Simulation summary

Q³ α-cristobalite SiO2(101) surface (4.9 SiOH nm⁻²), band of the Si-O stretch of OH bonded to Si (mixed with the motion of the slab's own bonds; the lower in wavenumber of 2 such; one mode per cell) at the reacting site after the step O-H* + Mo(NtBu)2(NMe2)2 → O-Mo(NtBu)2(NMe2)* + HNMe2, cell area 1.6 nm²
functional: DFT (PBEsol)
remark: the product may have lower forms
average length of the stretching bonds: 1.643 Å

(001)-oriented silicon (2×1 surface, bare apart from the active site), band of the Si-H stretch of SiH bonded to three Si (one mode per cell) at the reacting site before the step H* + H* → H2(g) (at neighbouring atoms of two dimers in one row (Si-H and Ge-H)), cell area 2.4 nm²
functional: DFT (PBEsol)
average length of the stretching bonds: 1.506 Å